Computed values

crystal  symmetry  case  theory  remark  result
alpha-Al2O3  No. 167  nearest-neighbor Vac_{O}–Vac_{O} pair, charge +1, spin 1/2, about Ci symmetry, nucleus: O with 4 Al at 1.84 to 1.98 Å, 1.84 Å from the atom with the most spin, mean of 2 alike  r²SCAN on HSE06 geometries  in a test radical the isotropic part was over 25% off the all-electron value  ¹⁷O isotropic hyperfine coupling constant -9.63 MHz; b(¹⁷O) in A∥ = a + 2b -2.23 MHz
α-cristobalite SiO2(101) with 4.9 single silanols per nm²  -  Mg atom (in HMgO; bonded to O, and to 3 O of the surface) of the adsorbed product of the step O-Mg(C5H5)* + H2O → O-Mg(OH)* + CpH (earlier: MgCp2 binds at O-H and loses Cp as CpH), coverage 0.61 per nm²  HSE06 ΔSCF on r²SCAN+rVV10 geometries  not checked against measurements; the product may have lower forms  core-level Mg 2p3/2 binding-energy shift (relative to Mg bonded to 10 C in gaseous MgCp2) 0.18 eV
the reaction AlFI* → AlI* + F* on Al-terminated Al3Ta(110)  -  -  optB88-vdW//rev-vdW-DF2  this method puts whole depositions too far uphill; the surface itself rearranges  reaction energy for separately adsorbed reactants and products 0.54 eV
Zr interstitial inside the layer of free-standing monolayer 1T-ZrS2  -  -  HSE06 hybrid DFT  depends on the cell's size; the same atoms are lower as another defect; not checked against measurements  binding energy of the free neutral atom to the sheet (positive if bound) 4.81 eV